Relaxed structures from a DFT study of Be on Al's site next to Sc on Al's site in AlN (P63mc)

They can include metastable forms, forms that only their symmetry keeps from distorting, and reference structures, such as a clean host or a free molecule. Many lattices were held, and may come from another functional. Learned potentials proposed many of the starting structures, and made any amorphous part.

A supercell with the defect (34 Al, 1 Be, 36 N and 1 Sc atoms, net moment 1 μB), relaxed in r2SCAN:
72
Lattice="-7.7678 -2.6908 -4.9789 7.7678 2.6908 -4.9789 4.6607 -8.0725 4.9789" pbc="T T T"
N -1.577 -0.89 -8.084
N 1.548 -0.897 -8
Al -0.049 -1.815 -7.493
N -1.575 -4.516 -5.572
N 1.544 -4.458 -5.565
N 4.674 -4.506 -5.574
N 3.222 -1.861 -5.614
N -3.085 -1.76 -5.575
N -0.221 -1.84 -5.617
N 4.647 0.892 -5.563
Be -1.615 -0.917 -5.41
Al 1.549 -6.255 -4.976
Al 4.666 -6.28 -4.974
Al -3.084 -3.552 -4.99
Al -0.056 -3.587 -4.987
Al 3.13 -3.608 -4.98
Sc 1.494 -0.899 -5.049
Al 4.691 -0.912 -4.977
Al 6.204 1.798 -4.99
N -4.661 -6.293 -3.088
N -1.556 -6.279 -3.081
N 1.552 -6.277 -3.08
N 4.64 -6.273 -3.088
N 7.773 -6.267 -3.092
N -3.096 -3.584 -3.094
N 0.004 -3.591 -3.08
N 3.109 -3.583 -3.077
N 6.211 -3.596 -3.083
N 4.664 -0.9 -3.077
N 7.764 -0.917 -3.085
N 1.557 -0.897 -2.972
N -1.55 -0.901 -2.82
Al -3.104 -7.176 -2.492
Al -0.002 -7.171 -2.489
Al 3.1 -7.182 -2.487
Al 6.206 -7.135 -2.514
Al -4.633 -4.506 -2.511
Al -1.551 -4.487 -2.491
Al 1.559 -4.49 -2.492
Al 4.656 -4.486 -2.486
Al 7.77 -4.478 -2.49
Al -3.157 -1.82 -2.486
Al 3.12 -1.796 -2.46
Al 6.211 -1.806 -2.485
Al 9.319 -1.789 -2.488
Al 4.648 0.898 -2.494
Al 0.042 -1.831 -2.435
N -1.544 -9.862 -0.557
N 3.105 -7.26 -0.582
N 0 -7.171 -0.595
N 6.211 -7.019 -0.643
N -1.529 -4.491 -0.594
N 1.567 -4.502 -0.594
N 4.639 -4.483 -0.592
N 7.779 -4.455 -0.592
N 10.872 -4.472 -0.589
N 3.116 -1.783 -0.559
N 0.007 -1.807 -0.541
Al 0.032 -8.958 -0.007
Al -1.549 -6.285 -0.004
Al 1.572 -6.315 -0.009
Al 4.624 -6.279 -0.01
Al 7.768 -6.236 0.001
Al 0.016 -3.616 0.008
Al 3.106 -3.586 0
Al 6.2 -3.601 -0.002
Al 1.564 -0.891 0.025
N 1.553 -6.272 1.894
N 4.664 -6.278 1.896
N 7.757 -6.273 1.899
Al 6.212 -7.167 2.522
Al 3.107 -7.122 2.492

A supercell with the defect (34 Al, 1 Be, 36 N and 1 Sc atoms, net moment 1 μB), relaxed in HSE06:
72
Lattice="-7.7678 -2.6908 -4.9789 7.7678 2.6908 -4.9789 4.6607 -8.0725 4.9789" pbc="T T T"
N -1.578 -0.89 -8.082
N 1.548 -0.897 -7.999
Al -0.049 -1.816 -7.493
N -1.576 -4.516 -5.572
N 1.544 -4.458 -5.564
N 4.674 -4.506 -5.574
N 3.219 -1.86 -5.612
N -3.082 -1.759 -5.576
N -0.219 -1.837 -5.616
N 4.647 0.892 -5.562
Be -1.615 -0.918 -5.427
Al 1.55 -6.254 -4.976
Al 4.666 -6.28 -4.974
Al -3.084 -3.551 -4.992
Al -0.058 -3.587 -4.99
Al 3.131 -3.608 -4.981
Sc 1.493 -0.899 -5.05
Al 4.691 -0.912 -4.977
Al 6.204 1.798 -4.988
N -4.661 -6.294 -3.088
N -1.556 -6.279 -3.081
N 1.552 -6.277 -3.08
N 4.64 -6.273 -3.088
N 7.774 -6.267 -3.093
N -3.096 -3.584 -3.094
N 0.004 -3.591 -3.08
N 3.109 -3.583 -3.077
N 6.211 -3.596 -3.082
N 4.664 -0.9 -3.077
N 7.764 -0.918 -3.085
N 1.557 -0.897 -2.975
N -1.549 -0.901 -2.812
Al -3.103 -7.176 -2.493
Al -0.002 -7.171 -2.489
Al 3.1 -7.181 -2.487
Al 6.206 -7.134 -2.514
Al -4.632 -4.507 -2.511
Al -1.55 -4.487 -2.491
Al 1.559 -4.49 -2.492
Al 4.656 -4.486 -2.486
Al 7.77 -4.478 -2.49
Al -3.161 -1.823 -2.481
Al 3.12 -1.795 -2.46
Al 6.211 -1.806 -2.486
Al 9.318 -1.789 -2.488
Al 4.647 0.897 -2.495
Al 0.047 -1.834 -2.432
N -1.544 -9.862 -0.557
N 3.105 -7.264 -0.582
N 0 -7.171 -0.595
N 6.211 -7.022 -0.641
N -1.529 -4.49 -0.594
N 1.567 -4.503 -0.594
N 4.639 -4.483 -0.591
N 7.78 -4.455 -0.592
N 10.872 -4.472 -0.588
N 3.116 -1.783 -0.558
N 0.007 -1.806 -0.54
Al 0.033 -8.958 -0.009
Al -1.549 -6.285 -0.004
Al 1.573 -6.317 -0.011
Al 4.624 -6.279 -0.012
Al 7.768 -6.236 0.001
Al 0.016 -3.616 0.008
Al 3.106 -3.586 -0.001
Al 6.2 -3.601 -0.003
Al 1.564 -0.892 0.026
N 1.554 -6.272 1.894
N 4.664 -6.278 1.895
N 7.756 -6.273 1.899
Al 6.212 -7.167 2.522
Al 3.107 -7.117 2.495

A supercell with the defect (34 Al, 1 Be, 36 N and 1 Sc atoms, net moment 1 μB), relaxed in PBEsol:
72
Lattice="-7.7678 -2.6908 -4.9789 7.7678 2.6908 -4.9789 4.6607 -8.0725 4.9789" pbc="T T T"
N -1.576 -0.889 -8.091
N 1.545 -0.898 -8.001
Al -0.051 -1.809 -7.487
N -1.575 -4.518 -5.572
N 1.544 -4.459 -5.563
N 4.673 -4.505 -5.572
N 3.213 -1.856 -5.609
N -3.08 -1.757 -5.559
N -0.222 -1.835 -5.603
N 4.649 0.893 -5.572
Be -1.612 -0.914 -5.333
Al 1.552 -6.257 -4.978
Al 4.665 -6.283 -4.977
Al -3.084 -3.554 -4.989
Al -0.055 -3.59 -4.985
Al 3.128 -3.607 -4.978
Sc 1.495 -0.899 -5.048
Al 4.69 -0.908 -4.978
Al 6.206 1.798 -5
N -4.662 -6.293 -3.086
N -1.556 -6.28 -3.08
N 1.555 -6.279 -3.078
N 4.638 -6.276 -3.087
N 7.769 -6.266 -3.092
N -3.097 -3.588 -3.093
N 0.004 -3.595 -3.08
N 3.109 -3.583 -3.076
N 6.21 -3.596 -3.081
N 4.665 -0.896 -3.075
N 7.765 -0.913 -3.083
N 1.559 -0.896 -2.985
N -1.551 -0.901 -2.875
Al -3.105 -7.176 -2.491
Al -0.001 -7.171 -2.489
Al 3.101 -7.189 -2.479
Al 6.206 -7.138 -2.513
Al -4.635 -4.504 -2.51
Al -1.552 -4.487 -2.49
Al 1.559 -4.489 -2.492
Al 4.656 -4.487 -2.487
Al 7.769 -4.478 -2.489
Al -3.147 -1.815 -2.503
Al 0.031 -1.824 -2.456
Al 3.119 -1.794 -2.464
Al 6.212 -1.805 -2.486
Al 9.319 -1.79 -2.487
Al 4.658 0.902 -2.484
N -1.544 -9.863 -0.56
N 3.105 -7.267 -0.566
N -0.001 -7.17 -0.595
N 6.212 -7.027 -0.638
N -1.53 -4.49 -0.592
N 1.568 -4.502 -0.593
N 4.639 -4.485 -0.591
N 7.78 -4.456 -0.59
N 10.872 -4.473 -0.598
N 0.007 -1.806 -0.552
N 3.115 -1.782 -0.56
Al 0.028 -8.956 -0.006
Al -1.55 -6.284 -0.004
Al 1.57 -6.313 -0.007
Al 4.625 -6.28 -0.008
Al 7.772 -6.239 0
Al 0.016 -3.613 0.005
Al 3.106 -3.585 -0.001
Al 6.2 -3.604 -0.002
Al 1.562 -0.892 0.022
N 1.55 -6.27 1.895
N 4.666 -6.276 1.896
N 7.762 -6.274 1.901
Al 6.214 -7.167 2.517
Al 3.106 -7.134 2.474

A supercell with the defect (34 Al, 1 Be, 36 N and 1 Sc atoms, net moment 1 μB), relaxed in RPBE:
72
Lattice="-7.7678 -2.6908 -4.9789 7.7678 2.6908 -4.9789 4.6607 -8.0725 4.9789" pbc="T T T"
N -1.577 -0.889 -8.089
N 1.545 -0.899 -7.999
Al -0.053 -1.81 -7.487
N -1.576 -4.519 -5.572
N 1.544 -4.457 -5.562
N 4.674 -4.506 -5.572
N 3.218 -1.858 -5.611
N -3.08 -1.756 -5.559
N -0.227 -1.836 -5.602
N 4.649 0.893 -5.572
Be -1.615 -0.915 -5.347
Al 1.553 -6.255 -4.978
Al 4.664 -6.283 -4.977
Al -3.084 -3.553 -4.99
Al -0.056 -3.591 -4.986
Al 3.13 -3.608 -4.979
Sc 1.494 -0.899 -5.047
Al 4.692 -0.908 -4.978
Al 6.205 1.798 -4.998
N -4.662 -6.294 -3.087
N -1.556 -6.28 -3.08
N 1.555 -6.279 -3.078
N 4.637 -6.276 -3.086
N 7.77 -6.265 -3.092
N -3.096 -3.587 -3.094
N 0.004 -3.594 -3.08
N 3.109 -3.581 -3.076
N 6.21 -3.596 -3.082
N 4.665 -0.895 -3.075
N 7.765 -0.914 -3.083
N 1.558 -0.896 -2.977
N -1.55 -0.901 -2.877
Al -3.105 -7.177 -2.492
Al -0.001 -7.171 -2.49
Al 3.1 -7.188 -2.477
Al 6.206 -7.136 -2.515
Al -4.634 -4.505 -2.512
Al -1.551 -4.488 -2.491
Al 1.56 -4.489 -2.492
Al 4.655 -4.487 -2.487
Al 7.769 -4.478 -2.49
Al -3.149 -1.816 -2.502
Al 0.033 -1.827 -2.452
Al 3.12 -1.794 -2.461
Al 6.211 -1.806 -2.486
Al 9.319 -1.789 -2.487
Al 4.655 0.901 -2.484
N -1.544 -9.862 -0.557
N 3.105 -7.27 -0.565
N -0.001 -7.17 -0.596
N 6.213 -7.022 -0.64
N -1.529 -4.49 -0.593
N 1.568 -4.503 -0.593
N 4.639 -4.485 -0.591
N 7.78 -4.454 -0.591
N 10.871 -4.474 -0.599
N 3.116 -1.782 -0.558
N 0.006 -1.806 -0.549
Al 0.029 -8.956 -0.007
Al -1.55 -6.284 -0.004
Al 1.571 -6.314 -0.008
Al 4.625 -6.279 -0.009
Al 7.773 -6.237 0
Al 0.017 -3.613 0.006
Al 3.105 -3.585 -0.001
Al 6.2 -3.604 -0.002
Al 1.561 -0.892 0.023
N 1.55 -6.27 1.894
N 4.667 -6.277 1.895
N 7.761 -6.275 1.901
Al 6.214 -7.167 2.52
Al 3.106 -7.132 2.474
